DFT results

We ran HSE06 on Ag₂AlCl₆ (C2/c, no. 15) and found that its calculated energy band gap is 0.00 eV.
When Ta₆V₃Ni₃C₂ (Imm2, no. 44) is calculated with r2SCAN, the mean Bader effective charge QB of Ta is 0.99 e, the mean Bader effective charge QB of V is 0.45 e, the mean Bader effective charge QB of Ni is -1.03 e and the mean Bader effective charge QB of C is -2.10 e.
When K₂TlCuBr₅ (Cmc2₁, no. 36) is calculated with r2SCAN+U+rVV10, the unsigned on-site spin magnetic moment (Tl, w/ SOC) is 0.19 μB.
We ran r2SCAN on EuPdTeO₆ (P312, no. 149) and found that its Eu local moment is 6.29 μB and its Pd local moment is 0.35 μB.
We ran r2SCAN on LaZr2Ag (P4mm) and found that its heat of formation is -0.03 eV/atom.
We ran r2SCAN+rVV10 on Y₃Bi (P4₂/n, no. 86) and found that its heat of formation is -0.57 eV/atom.
We ran r2SCAN on Y5Co2Au (I4/mcm) and found that its Y 4d projected DOS at the Fermi level (states/eV per Y atom) is 0.89, its Co 3d projected DOS at the Fermi level (states/eV per Co atom) is 0.45 and its Au 5d projected DOS at the Fermi level (states/eV per Au atom) is 0.051.
We ran r2SCAN on CaMg₂Pd₂Sn₂ (R3̄m, no. 166) and found that its wavelength of the reflectance dip is 480 nm and its dip reflectivity R_dip is 25 %.